First-principles data

Mg2Ir2Ge (C2/c) by DFT (r2SCAN) => rigidity modulus 44 GPa, modulus of elasticity in tension 117 GPa
Au5Sn4Sb (R-3m) by DFT (r2SCAN) => rigidity modulus 14 GPa, modulus of elasticity in tension 40 GPa
Bi2GeTe4 (R3m) by r2SCAN+rVV10 => rigidity modulus 21 GPa, modulus of elasticity in tension 51 GPa
ZnMnGeO4 (Pnma) by r2SCAN+U => rigidity modulus 48 GPa, modulus of elasticity in tension 127 GPa
Ca2PbO4 (Pbam) by DFT (r2SCAN) => rigidity modulus 59 GPa, modulus of elasticity in tension 152 GPa
AsSeS (P21/c) by r2SCAN+D4 => rigidity modulus 7 GPa, modulus of elasticity in tension 19 GPa
PbGd2Se4 (P2/m) by DFT (r2SCAN) => rigidity modulus 27 GPa, modulus of elasticity in tension 68 GPa
Bi3V16O32 (P1) by r2SCAN+U => rigidity modulus 64 GPa, modulus of elasticity in tension 169 GPa